Simulation summary

monoclinic bismuth scandate | r2SCAN | electronic permittivity 5.27 | lowest optical vibration at Γ 49 cm⁻¹ | highest vibration at Γ, with the longitudinal shift 662 cm⁻¹
Ca2ZnMn2C5N10 in C2/m | r2SCANh | magnetic moment 0.0 μB per atom
Pd6Ba9O2(3-1-21) slab in R3 | r2SCAN | surface energy 0.5 J/m²
In8Te(10-10) slab in P-3m1 | r2SCAN+rVV10 | surface energy 0.6 J/m²
FeCrP2O8 in C2/m | r2SCAN+U | magnetic moment 0.0 μB per atom
ScY2N3 in P-3m1 | r2SCAN | formation energy -2.0 eV per atom
Al9Ir3Sc2 in C2/c, elements: metals | r2SCAN | energy of the cheapest swap of two unlike atoms 2.26 eV
Pd2BaSe3 in P4_12_12 | r2SCAN | density 6.00 g/cm³ | energy above competing phases 41 meV/atom | cohesive energy 3.98 eV/atom